PBEsol on HSE06 geometries run on hexagonal lanthanum sesquioxide, vacancy–zirconium defect pair (VO–ZrLa), q = 0, S = 1/2, 4-fold coordinated O site with a mean La–O distance of 2.39 Å, approximate Cs symmetry (remark: this charge is never the stable one) finished: net spin on all the La atoms = 0.49 electrons, net spin on all the O atoms = 0.36 electrons, net spin on all the Zr atoms = 0.15 electrons